Calculated properties

Compound; Symmetry; System; Method; Remark; Result
Ga2Ca2Sr; I4/mmm, #139; (100) slab, d_slab = 14.5 Å; HSEsol; -; electron work function 2.8 eV
SrNiGe2; R-3m; -; DFT (PBEsol); -; "density of states within about 0.2 eV of the Fermi energy 0.333 states/eV per atom; mean Fermi speed 6.640 10⁵ m/s"
Ga6CrLa2; Fm-3m, #225; (110) slab, d_slab = 9.4 Å; HSE06 hybrid DFT; not the ground state; electron work function 4.0 eV
As2O3; -; Ge-for-As substitution (Ge(As)) (site 2 of 2) in a sheet, 1 out of 8; HLE17; -; "calculated largest energy gap near the Fermi level 2.525 eV; calculated energy separation between the highest filled and lowest empty states 1.903 eV"
Nb3TaTi2; P-1, #2; -; DFT (PBEsol); -; minimum optical phonon frequency ω_min at the Γ point (imaginary modes negative) 81.27 cm⁻¹
ScSe5; Cmcm, #63; Bi-for-Se substitution (Bi(Se)) (3-fold site), 1 out of 30; r2SCAN+D3(BJ); doubtful; density of states within about 0.4 eV of the Fermi energy 0.185 states/eV per atom
RuV12Ge3; Pmmm, #47; neutral antisite Ge on the vanadium sublattice (Ge(V)) (site 1 of 5), simulation box of 32 atoms; r2SCAN meta-GGA; -; density of states within about 0.4 eV of the Fermi energy 0.871 states/eV per atom
Au3FrSe2; P-3m1, #164; S-for-Se substitution (S(Se)), 1 out of 12; HSE06 hybrid DFT; doubtful: it includes the strain energy of another functional's geometry; ΔE_sub 0.0 eV
AlZr6As2; P-62m, #189; (10-10) slab, d_slab = 19.0 Å; r2SCAN meta-GGA; -; surface energy σ 1.7 J/m2
WNbTi8N10; Cmmm, #65; -; r2SCAN meta-GGA; -; calculated band gap Eg 0.0 eV
Ba3CaSr4Cd8; R3m; -; HSE06 hybrid DFT; -; ΔHf -0.2 eV per atom
Al2InNAs2; I-4m2, #119; neutral vacancy on the N sublattice (V(N)), 30-atom host supercell, chemical potentials taken from the elemental phases; MACE-MPA-0 (machine-learned potential); doubtful: it relaxed to a cell whose proportions differ from the given one's by over 8%; defect formation enthalpy ΔHf 2.6 eV
Sr3Mn2FeO9; P3m1; neutral Mn vacancy (site 1 of 2), 45-atom cell; r2SCAN+rVV10; -; "density of states within about 0.4 eV of the Fermi energy 0.378 states/eV per atom; electron spin polarization in an energy window around EF -44.84 %; net magnetic moment of the simulation cell (spin only) 6.983 μB; maximum spin magnetic moment on a single atom 2.531 μB"
Zn3AuSc4; P4/mmm, #123; -; DFT (PBEsol); -; density of states within about 0.4 eV of the Fermi energy 0.802 states/eV per atom
Cd2MgS2Te; P3m1, #156; As-for-S substitution (As(S)) (next to 1 Cd and 3 Mg), 1 out of 18; r2SCAN meta-GGA; -; "lattice parameter a 4.247 Å; cell parameter along the c axis 10.64 Å; mean dopant–neighbour distance over the 4 closest atoms 2.542 Å; lattice volume change on a per-atom basis 0.211 %"
Ga2SiGeO6; P31m, #157; -; mBJ; -; CBM effective mass 0.39 m0
GaMg3; Cmcm, #63; -; M06-SX; -; density of states within about 0.4 eV of the Fermi energy 0.239 states/eV per atom
In2Pt3PdCa4; P1, #1; -; DFT (PBEsol); -; calculated band gap Eg 0.0 eV
Zr4Hf2S3; P-1, #2; -; HSE06 hybrid DFT; -; calculated band gap Eg 0.0 eV
Zn4Cd2S3Se3; Pmm2, #25; neutral vacancy on the Se sublattice (V(Se)) (site 2 of 3), simulation box of 24 atoms; optB86b-vdW; -; "calculated largest energy gap near the Fermi level 1.113 eV; calculated energy separation between the highest filled and lowest empty states 1.113 eV"
IrWHf2O8; Cmmm, #65; -; AM05; doubtful; maximum spin magnetic moment on a single atom 0.123 μB
delafossite CuLaO2; R-3m, #166; Bi-for-Cu substitution (Bi(Cu)), 1 out of 8; HSE06 hybrid DFT; doubtful: the result may have an error that comes from the set-up or the analysis; maximum spin magnetic moment on a single atom 0.311 μB
Zn2PdY3; P4/mmm, #123; -; r2SCAN meta-GGA; -; density of states within about 0.4 eV of the Fermi energy 0.636 states/eV per atom
Co2SmB2; I4/mmm, #139; -; HSE12; -; "density of states within about 0.2 eV of the Fermi energy 0.198 states/eV per atom; electron spin polarization in an energy window around EF 3.13 %; maximum spin magnetic moment on a single atom 5.078 μB"